Calculations on cubic Ba₆O₈Zr (Fm3̄m) with PBEsol yield a formation energy of -2.83 eV per atom. With r2SCAN, we obtain for orthorhombic ordered Ta₀.₅Nb₀.₅As₀.₅P₀.₅ (Pmm2) ((001) biaxial strain, ε_∥ = -3%, ε_⊥ = 0) (remark: without LO-TO splitting) a highest zone-center phonon of 412 cm⁻¹. With optB88-vdW, we obtain for hexagonal BIr (P6̄m2) a volume of 11.1 Å³ per atom. Calculations on orthorhombic Nb₅Ni (Cmmm) (+2% isotropic strain within the (001) plane) with MS-PBEl yield a density of states within about 0.2 eV of the Fermi level of 1.034 states/eV per atom. Calculations on monoclinic ordered Ga₀.₇₅Al₀.₂₅P₀.₅As₀.₅ (Cm) with HSE06 yield a mean distance from Ga to its 4 nearest neighbours of 2.419 Å. With r2SCAN, we obtain for orthorhombic AgK₂Sb (Cmcm) (-2.25% uniaxial deformation along [100]) a lowest optical phonon at the zone centre (negative if imaginary) of 55.48 cm⁻¹, a mean electronic relative permittivity of 6.503 and a long-wavelength refractive index (mean over directions) of 2.550. With PBEsol, we obtain for trigonal As₂In₄NP (P3m1) (+3% isotropic strain within the (101̄0) plane) a density of states within about 0.2 eV of the Fermi level of 0.122 states/eV per atom, an energy relative to the unstrained cell of 14.17 meV/atom and a mean in-plane stress, positive in tension of 3.133 GPa. With TM, we obtain for Ta3AlC2 (P63/mmc) (at 16 GPa) a calculated band gap of 0.00 eV. Calculations on tetragonal Pd₄Ti (I4/m) with HSEsol yield a volume of 14.4 Å³ per atom. With HSE03, we obtain for tetragonal AgPdY₂ (P4/mmm) (remark: without LO-TO splitting) a highest zone-center phonon of 168 cm⁻¹. With PET-OMat-S (machine-learned potential), we obtain for Ag2HgSnS2Se2 (Fmm2) a formation energy of -0.24 eV per atom. With SevenNet-l3i5 (machine-learned potential), we obtain for monoclinic FO₄RuSr (C2/m) (fixed CaRuO₄F cell) a lowest optical phonon at the zone centre (negative if imaginary) of -63.66 cm⁻¹.